Calculations on orthorhombic K2CuTaSe4 (Fddd) with r2SCAN+rVV10 yield a Vzz(Se) of 9.68 ×10²¹ V/m² and a Se-site field-gradient asymmetry parameter of 0.20.
With r2SCAN, we obtain for tetragonal Ta2CuZn (P4mm) an unscreened free-carrier plasma energy ħω_p of 5.82 eV, a minimum unscreened plasma energy over polarizations of 4.85 eV, a position of the lowest plasmon resonance of 18.82 eV, a −ε′/ε″ (633 nm) of 0.11, an absorptance averaged over the solar spectrum in the opaque limit of 38 % and a visible light transmission (VLT) through a 10 nm film of 25 %.
Calculations on triclinic Na2Ni(SeO4)2·2H2O (P-1) with r2SCAN+U yield an electron DOS effective mass of 0.56 m_e, an effective conduction band density of states (300 K) of 1.1e+19 cm^-3, an energy of the next same-spin conduction band above the lowest conduction band of 0.36 eV, a hole mass of 8.6 m_e, a valence-band density-of-states effective mass of 11 m_e and a Nv at 300 K of 9.3e+20 cm^-3.
Calculations on orthorhombic Rb2BePo2 (Ibam) with HSE06 yield a calculated minimum vertical gap between the valence and conduction bands of 2.39 eV, a calculated band gap with SOC of 1.67 eV and a calculated direct band gap with SOC of 1.69 eV.
With r2SCAN, we obtain for Ti3AlB4 (Pmmm) a Bader partial charge averaged over Ti sites of 1.38 e, a Bader partial charge averaged over Al sites of 0.32 e and a Bader partial charge averaged over B sites of -1.12 e.
With r2SCAN shifted to the HSE06 gap, we obtain for orthorhombic Ti3SnO8 (Immm) a refractive index na at 589 nm of 2.52, a refractive index at 589 nm for light polarized along b of 2.38 and a refractive index n in the crystallographic c direction at λ = 589 nm of 2.30.
With r2SCAN+rVV10, we obtain for monoclinic C6H16N2O6 (P2_1) an elastic stiffness C11 of 25.0 GPa, an elastic stiffness C12 of 20.1 GPa, an elastic stiffness C13 of 16.4 GPa, an elastic stiffness C22 of 36.4 GPa, an elastic stiffness C23 of 16.1 GPa and an elastic stiffness C33 of 36.5 GPa.
With r2SCAN, we obtain for Ni3IrGe4 (Pm) an elastic stiffness C46 of 4.5 GPa.
With r2SCAN, we obtain for Mg3Se2S (Immm) an electron effective mass of 0.33 m_e.
Calculations on Pd4AgGa (Cmmm) with r2SCAN (remark: metallic, and in good metals electrons carry most of the heat) yield a bulk-to-shear modulus ratio of 3.93, a longitudinal sound velocity of 4.43 km s⁻¹, a transverse speed of sound of 1.93 km s⁻¹, an average speed of sound of 2.18 km s⁻¹, a T_Debye of 263 K and a minimum phonon thermal conductivity of 0.76 W m⁻¹ K⁻¹.
With r2SCAN+rVV10, we obtain for monoclinic C3H6ClN3 (P2_1/c) a Bader partial charge averaged over C sites of 0.63 e, a Bader partial charge averaged over H sites of 0.33 e, a Bader partial charge averaged over N sites of -1.02 e and a Bader partial charge averaged over Cl sites of -0.77 e.
Calculations on tetragonal YRu2Sb2 (I4/mmm) with r2SCAN yield a lightness in the CIE L*a*b* color space of 72, an a* of 1, a b* of 5 and a CIELAB chroma C* of 5.